DFT results

1. NaCaBrCl2 (P2_1/m): HSE06 hybrid DFT calculated smallest direct gap 5.89 eV, calculated band gap including spin-orbit coupling 5.79 eV
2. ordered Mg0.5Cd0.5O (Cm): HSE06 hybrid DFT calculated smallest direct gap 2.42 eV, calculated band gap including spin-orbit coupling 2.42 eV
3. Cu2NpSb2O4Se2 (C2/m): HSE06 hybrid DFT calculated smallest direct gap 1.55 eV
4. Na6MgS4 (P6_3mc): r2SCAN meta-GGA calculated smallest direct gap 3.17 eV
5. MgCdMnTe3 (P3m1): r2SCAN+rVV10 calculated smallest direct gap 2.05 eV, calculated band gap including spin-orbit coupling 1.87 eV
6. K3Ce2HgS6 (C2/m): HSE06 hybrid DFT calculated smallest direct gap 0.53 eV
7. C26H24N2O10S2Zn (P-1): HSE06 hybrid DFT calculated smallest direct gap 3.58 eV, calculated band gap including spin-orbit coupling 3.56 eV
8. C4H14Cl4HgN2 (P21/c): HSE06 hybrid DFT calculated smallest direct gap 3.46 eV, calculated band gap including spin-orbit coupling 3.34 eV, calculated spin-orbit-corrected direct band-gap energy 3.42 eV